Computed values

r2SCAN meta-GGA predicts that a random alloy of LaCuRhSi2 [I4/mmm] has a mixing energy of 39.3 meV/atom, an interaction parameter of 0.393 eV per shared site, a density of 6.91 g/cm³ and a volume above Vegard's law of 0.2 %.

r2SCAN meta-GGA gives a chemically disordered alloy of TiZrInN [P63/mmc] a mixing energy of 33.7 meV/atom, an interaction parameter of 0.269 eV per shared site, a density of 6.97 g/cm³ and a volume above Vegard's law of 0.8 %.

r2SCAN+rVV10 predicts that a chemically disordered alloy of Bi4Te2.25Se0.75 [R-3m] has a mixing energy of 6.1 meV/atom, an interaction parameter of 0.076 eV per shared site, a density of 8.27 g/cm³ and a volume above Vegard's law of 0.9 %.

r2SCAN+U gives a chemically disordered alloy of ZnxFe1−xCr2O4 (x = 0.75) [Fd-3m] a mixing energy of 1.4 meV/atom, an interaction parameter of 0.051 eV per shared site, a density of 5.28 g/cm³ and a volume above Vegard's law of 0.0 %.

r2SCAN meta-GGA predicts that a chemically disordered alloy of VxZr1−xN (x = 0.5) [Fm-3m] has a mixing energy of 16.8 meV/atom, an interaction parameter of 0.135 eV per shared site, a net spin moment of 0.00 μB/atom, a density of 6.52 g/cm³ and a volume above Vegard's law of 4.0 %.

r2SCAN meta-GGA predicts that a random alloy of Cu2CdSi0.125Ge0.875S4 [Pmn21] has a mixing energy of 0.4 meV/atom, an interaction parameter of 0.026 eV per shared site, a density of 4.58 g/cm³ and a volume above Vegard's law of 0.0 %.

r2SCAN meta-GGA gives a chemically disordered alloy of (MgxMn1−x)2Si (x = 0.881) [Fm-3m] a mixing energy of 21.0 meV/atom, an interaction parameter of 0.300 eV per shared site, a density of 2.24 g/cm³ and a volume above Vegard's law of 0.5 %.

r2SCAN meta-GGA predicts that a chemically disordered alloy of ZnSixGe1−xN2 (x = 0.75) [Pna21] has a mixing energy of 5.4 meV/atom, an interaction parameter of 0.115 eV per shared site, a density of 5.23 g/cm³ and a volume above Vegard's law of 0.0 %.

r2SCAN meta-GGA gives a chemically disordered alloy of W3.75Ta1.25Si3 [I4/mcm] a mixing energy of -14.5 meV/atom, an interaction parameter of -0.123 eV per shared site, a density of 14.19 g/cm³ and a volume above Vegard's law of -0.1 %.

r2SCAN+rVV10 predicts that a random alloy of ZnTe0.889S0.111 [F-43m] has a mixing energy of 18.2 meV/atom, an interaction parameter of 0.368 eV per shared site, a density of 5.61 g/cm³ and a volume above Vegard's law of -0.2 %.

r2SCAN meta-GGA gives a chemically disordered alloy of RuSi1−xScx (x = 0.767) [Pm-3m] a mixing energy of -43.0 meV/atom, an interaction parameter of -0.480 eV per shared site, a density of 7.71 g/cm³ and a volume above Vegard's law of -0.1 %.

r2SCAN meta-GGA predicts that a chemically disordered alloy of SiGeON2 [Cmc21] has a mixing energy of 8.7 meV/atom, an interaction parameter of 0.087 eV per shared site, a density of 3.76 g/cm³ and a volume above Vegard's law of -0.3 %.

r2SCAN meta-GGA predicts that a chemically disordered alloy of Nb3Te0.75Pb0.25 [Pm-3n] has a mixing energy of -23.7 meV/atom, an interaction parameter of -0.506 eV per shared site, a net spin moment of 0.00 μB/atom, a density of 9.58 g/cm³ and a volume above Vegard's law of -0.2 %.

r2SCAN meta-GGA gives a chemically disordered alloy of MoxV1−xSi2 (x = 0.762) [P6222] a mixing energy of -2.9 meV/atom, an interaction parameter of -0.049 eV per shared site, a net spin moment of 0.00 μB/atom, a density of 5.97 g/cm³ and a volume above Vegard's law of 0.1 %.

r2SCAN+rVV10 predicts that a random alloy of MoTe1.933O0.067 [P63/mmc] has a mixing energy of 21.6 meV/atom, an interaction parameter of 1.006 eV per shared site, a density of 7.49 g/cm³ and a volume above Vegard's law of 1.3 %.

r2SCAN meta-GGA predicts that a chemically disordered alloy of (TixZr1−x)2S (x = 0.75) [Pnnm] has a mixing energy of 29.9 meV/atom, an interaction parameter of 0.239 eV per shared site, a density of 5.27 g/cm³ and a volume above Vegard's law of 0.9 %.